Simulation summary

Task: estimate the r²SCAN result for triclinic BaCo4N2 (P1, no. 1).
Answer: mass density 6.58 g/cm³, energy above the lowest-energy combination of other phases 172 meV per atom, energy of cohesion 4.48 eV per atom and density of states at the Fermi energy 0.56 per eV per atom

Task: estimate the r²SCAN result for D8m V5Si3.
Answer: mass density 5.48 g/cm³, energy above the lowest-energy combination of other phases -74 meV per atom, energy of cohesion 5.29 eV per atom and density of states at the Fermi energy 0.58 per eV per atom
Experimentally, it has a density of 5.27 g/cm³ (specific gravity).

Q: What does r²SCAN give for monoclinic Pd2AuGaO5 (C2/m, no. 12)?
A: The mass density is 8.82 g/cm³, the energy above the lowest-energy combination of other phases is 36 meV per atom, the energy of cohesion is 4.05 eV per atom and the density of states at the Fermi energy is 0.24 per eV per atom.

Q: What does r²SCAN give for monoclinic Ba2GaSe3 (P21/c, no. 14)?
A: The mass density is 4.63 g/cm³, the energy above the lowest-energy combination of other phases is 37 meV per atom and the energy of cohesion is 4.21 eV per atom.

Task: estimate the r²SCAN result for tetragonal FeCoAu2 (P4/nmm, no. 129).
Answer: mass density 14.37 g/cm³, energy above the lowest-energy combination of other phases 142 meV per atom, energy of cohesion 4.03 eV per atom and density of states at the Fermi energy 0.43 per eV per atom

Task: estimate the r²SCAN result for triclinic PdHf2O5 (P-1, no. 2) (spin-unpolarized).
Answer: mass density 9.41 g/cm³ and energy of cohesion 6.72 eV per atom

Task: estimate the r²SCAN result for monoclinic GaAl3O6 (Pc, no. 7) (spin-unpolarized).
Answer: mass density 4.67 g/cm³ and energy of cohesion 6.06 eV per atom

Task: estimate the r²SCAN result for tetragonal KMn4IrAs2 (P4/mmm, no. 123).
Answer: mass density 5.75 g/cm³, energy above the lowest-energy combination of other phases 121 meV per atom, energy of cohesion 3.76 eV per atom and density of states at the Fermi energy 0.22 per eV per atom

Task: estimate the r²SCAN+rVV10 result for monoclinic InBS3 (C2/c, no. 15).
Answer: mass density 3.76 g/cm³, energy above the lowest-energy combination of other phases 31 meV per atom and energy of cohesion 4.23 eV per atom

Q: What does r²SCAN give for K2Ba2SCl4 (C2/m)?
A: The mass density is 2.64 g/cm³, the energy above the lowest-energy combination of other phases is 78 meV per atom and the energy of cohesion is 3.99 eV per atom.

Task: estimate the r²SCAN result for Ba3ZrO5 (P-4n2).
Answer: mass density 5.94 g/cm³, energy above the lowest-energy combination of other phases 10 meV per atom and energy of cohesion 6.12 eV per atom

Task: estimate the r²SCAN+rVV10 result for triclinic CuHfSnO5 (P1, no. 1).
Answer: mass density 7.83 g/cm³, energy above the lowest-energy combination of other phases 46 meV per atom and energy of cohesion 5.90 eV per atom

Q: What does r²SCAN+rVV10 give for trigonal Zn2TiTe4 (P-3m1, no. 164)?
A: The mass density is 5.73 g/cm³, the energy above the lowest-energy combination of other phases is 152 meV per atom, the energy of cohesion is 3.12 eV per atom and the density of states at the Fermi energy is 0.54 per eV per atom.

Q: What does r²SCAN+rVV10 give for monoclinic HgGeBr4 (P21/m, no. 11) (spin-unpolarized)?
A: The mass density is 5.29 g/cm³ and the energy of cohesion is 2.38 eV per atom.

Task: estimate the r²SCAN result for Cs2ZnOF2 (Cmcm).
Answer: mass density 4.54 g/cm³, energy above the lowest-energy combination of other phases 158 meV per atom and energy of cohesion 3.51 eV per atom

Q: What does r²SCAN give for orthorhombic Ca2SnN2 (Cmce, no. 64)?
A: The mass density is 4.40 g/cm³, the energy above the lowest-energy combination of other phases is -21 meV per atom, the energy of cohesion is 4.23 eV per atom and the density of states at the Fermi energy is 0.04 per eV per atom.

Q: What does r²SCAN give for α-NaFeO2-type SrHfN2?
A: The mass density is 8.58 g/cm³ and the energy above the lowest-energy combination of other phases is 16 meV per atom.

Task: estimate the r²SCAN+U result for monoclinic V2B2O5 (P21/c, no. 14).
Answer: mass density 3.73 g/cm³ and energy above the lowest-energy combination of other phases 25 meV per atom

Task: estimate the r²SCAN+rVV10 result for triclinic Zn3NiTe5 (P1, no. 1).
Answer: mass density 6.17 g/cm³, energy above the lowest-energy combination of other phases 52 meV per atom, energy of cohesion 2.88 eV per atom and density of states at the Fermi energy 0.20 per eV per atom

Q: What does r²SCAN give for monoclinic LiPbNdIrO6 (P21, no. 4)?
A: The mass density is 7.66 g/cm³ and the energy above the lowest-energy combination of other phases is 96 meV per atom.

Task: estimate the r²SCAN result for triclinic MgPtMoO6 (P-1, no. 2).
Answer: mass density 6.99 g/cm³, energy above the lowest-energy combination of other phases 58 meV per atom and energy of cohesion 5.15 eV per atom

Task: estimate the r²SCAN+U result for rhombohedral Ni2MnGeO6 (R-3, no. 148).
Answer: mass density 5.93 g/cm³ and energy above the lowest-energy combination of other phases 12 meV per atom

Q: What does r²SCAN+rVV10 give for CoBTe3 (P4/nmm)?
A: The mass density is 6.61 g/cm³, the energy above the lowest-energy combination of other phases is 294 meV per atom, the energy of cohesion is 3.59 eV per atom and the density of states at the Fermi energy is 0.50 per eV per atom.

Q: What does r²SCAN give for orthorhombic Hf2Sb (Pnnm, no. 58)?
A: The mass density is 11.87 g/cm³, the energy above the lowest-energy combination of other phases is -7 meV per atom, the energy of cohesion is 5.66 eV per atom and the density of states at the Fermi energy is 0.53 per eV per atom.